First-principles data

| formula | symmetry | case | functional | result |
|---|---|---|---|---|
| O₄SiTi | Cmmm | - | DFT (LDA) | theoretical band gap 0.88 eV |
| Ba₂O₆SnTi | Fm-3m | -2% biaxial strain in the (001) plane | DFT (PBE) | density 6.646 g cm⁻³; mean nearest-neighbour (NN) spacing 2.158 Å; distance from titanium to the closest atom in its first coordination shell 1.955 Å; longest Ti–X distance (X = first-shell neighbor) 2.031 Å; out-of-plane strain normal to (001) 1.487 % |
| ordered Al₀.₂₅In₀.₅Ga₀.₂₅N | Cm | - | TPSS | effective mass of electrons 0.09 m0 |
| PbSb₂Te₄ | R-3m | +4.5% biaxial strain in the (0001) plane | r²SCAN+rVV10 | volume per atom 34.5 Å^3/atom |